DFT results

Y2MgNi2 (space group P4/mbm)
functional: GGA-PBEsol
shear modulus: 29 GPa
Young's modulus: 78 GPa

Mg2Zn5O7 (space group P21)
functional: HSE
calculated band gap: 3.26 eV

CdInAlO4 (space group P4122)
functional: r²SCAN
magnetic moment: 0.00 μB per atom

Ra6HgAs2 (space group C2/m)
functional: r2SCAN+D4
density: 5.57 g/cm³

K2ZnZrSeS3 (space group P1)
functional: HSE
calculated band gap: 3.75 eV

Mn2Ti2F15 (space group P21)
functional: r2SCAN+U+rVV10
formation energy: -3.07 eV per atom

NiMoO4 (space group P2/c)
functional: r2SCAN+U+rVV10
bulk modulus: 64 GPa

Mg10GeTe12 (space group P3)
functional: r2SCAN+rVV10
density: 3.96 g/cm³
energy above competing phases: 39 meV/atom
cohesive energy: 3.12 eV/atom